compound  space group  functional  theoretical minimum vertical band gap [eV]
Cs4Au2SbP  Amm2  HSE06  1.667
orthorhombic CsPbBr3  -  DD-r²SCANH  4.898